| Compound | Symmetry | Case | Functional | Remark | γ_surf [J m-2] |
|---|---|---|---|---|---|
| Sc-Nb-Ni-Sn compound ScNbNi₂Sn₂ | I4̄2d, No. 122 | (213) face, no spin | DFT-r2SCAN | may be polar | 2.0 |
| (0001) dolomite-type B₂BaO₆Ti surface | - | - | DFT-r2SCAN | - | 0.7 |
| molybdenum iron boride Mo₄FeB₃ | I4/mcm, No. 140 | (310) face | DFT-r2SCAN | - | 3.4 |
| Th-Cu-Al compound ThCu₄Al₈ | I4/mmm, No. 139 | (100) face | DFT-r2SCAN | - | 1.1 |
| (001) y-O₇Si₂Y₂ surface | - | - | DFT-r2SCAN | - | 1.1 |
| (201̄) CdCu₂S₃SnTe surface | Cm, No. 8 | - | r2SCAN+rVV10 | may be polar | 0.6 |
| (101̄1) OSb₃Zr₅ surface | P6₃/mcm, No. 193 | - | DFT-r2SCAN | - | 1.1 |
| Ca-Tl-Bi compound CaTlBi₂ | P4/mmm, No. 123 | (210) face | r2SCAN+rVV10 | - | 0.6 |
| Cu-Au compound Cu₂Au | Cmcm, No. 63 | (151) face | DFT-r2SCAN | - | 1.3 |
| lanthanum tin oxide La₃SnO₆ | R3̄, No. 148 | (101̄0) face | DFT-r2SCAN | - | 0.8 |
| (201) Cd₃O₅Si surface | P4/nmm, No. 129 | - | r2SCAN+rVV10 | - | 1.3 |
| Lu2MgNi9 | R3m | (01-12) surface | DFT-r2SCAN | - | 2.0 |
| (110) ordered In₀.₈₇₅Al₀.₁₂₅Sb surface | F4̄3m, No. 216 | - | r2SCAN+rVV10 | - | 0.6 |
| nickel cobalt oxide Ni₃CoO₆ | R3̄, No. 148 | (101̄7) face | DFT-r2SCAN | - | 1.5 |
| CaAl2Si2-type BaMg2As2 | P-3m1 | (10-12) surface | r2SCAN+rVV10 | - | 0.8 |
| (112̄0) BKS₂ surface | R3̄c, No. 167 | - | DFT-r2SCAN | - | 0.3 |
| Sr-Ag-Al compound SrAg₈Al₄ | I4/mmm, No. 139 | (111) face | DFT-r2SCAN | - | 1.0 |
| Ni-Zn compound Ni₅Zn | Cmmm, No. 65 | (010) face | DFT-r2SCAN | - | 2.2 |
| platinum iridium nitride PtIr₇N₁₆ | P1, No. 1 | (010) face | DFT-r2SCAN | - | 1.0 |
| (121) orthorhombic O₃PbSr surface | - | - | DFT-PBEsol | - | 0.9 |
| lanthanum boride LaB₆ | Pm3̄m, No. 221 | (211) face | DFT-r2SCAN | - | 2.2 |
| Cs-K-Bi compound Cs₄KBi₄ | C2/m, No. 12 | (201) face | r2SCAN+rVV10 | - | 0.3 |
| HfZn | Pm-3m | (221) surface | DFT-r2SCAN | - | 2.1 |
| (213̄4) ordered PbTe₀.₅Se₀.₅ surface | R3̄m, No. 166 | - | DFT-r2SCAN | - | 0.3 |
| (100) ordered GaAs₀.₂₅P₀.₇₅ surface | P4̄3m, No. 215 | - | DFT-r2SCAN | - | 1.1 |
| strontium indium nitride Sr₂InN | Cmcm, No. 63 | (041) face | DFT-r2SCAN | - | 0.7 |
| (101̄7) LN-type O₃SnZn surface | - | - | DFT-PBEsol | may be polar | 1.4 |
| Hf3CSb | Cmcm | (010) surface | DFT-r2SCAN | - | 1.4 |
| bismuth indium gallium oxide BiIn₂₈Ga₃O₄₈ | P1̄, No. 2 | (111) face | DFT-r2SCAN | - | 1.0 |
| rubidium silver telluride RbAg₃Te₂ | C2/m, No. 12 | (001) face | DFT-r2SCAN | - | 0.2 |
| ruthenium gallium bismuth phosphide RuGa₁₅Bi₈P₈ | P1, No. 1 | (021) face | DFT-r2SCAN | - | 0.6 |
| Bi4GeTe7 | P-3m1 | (10-13) surface | r2SCAN+D4 | - | 0.4 |